Calculated properties

[r2SCAN meta-GGA] RbNaZn3O4 (Cm): dimensionless Fröhlich parameter α (electrons) = 1.48, electron Fröhlich polaron binding energy E_pol = 79.0 meV, Fröhlich polaron coupling constant α_h of valence-band holes = 4.97, E_b of the large hole polaron = 276.8 meV, mean longitudinal optical phonon energy ħω_LO = 53 meV, optical dielectric constant entering the Fröhlich polaron model = 3.73
[r2SCAN meta-GGA] Na2AgAuF4 (P2/m): dimensionless Fröhlich parameter α (electrons) = 3.05, electron Fröhlich polaron binding energy E_pol = 92.7 meV, Fröhlich polaron coupling constant α_h of valence-band holes = 2.75, E_b of the large hole polaron = 96.9 meV, mean longitudinal optical phonon energy ħω_LO = 31 meV, optical dielectric constant entering the Fröhlich polaron model = 3.37
[r2SCAN meta-GGA] Rb₃BrF₂ (No. 164): dimensionless Fröhlich parameter α (electrons) = 4.25, electron Fröhlich polaron binding energy E_pol = 119.3 meV, Fröhlich polaron coupling constant α_h of valence-band holes = 13.06, mean longitudinal optical phonon energy ħω_LO = 26 meV, optical dielectric constant entering the Fröhlich polaron model = 2.26, static relative permittivity ε_s entering the polaron model = 6.1
[r2SCAN meta-GGA] cesium hexafluorobromate(V) (CsBrF₆) (No. 148): dimensionless Fröhlich parameter α (electrons) = 12.98, Fröhlich polaron coupling constant α_h of valence-band holes = 15.56, mean longitudinal optical phonon energy ħω_LO = 31 meV, optical dielectric constant entering the Fröhlich polaron model = 2.37, static relative permittivity ε_s entering the polaron model = 6.4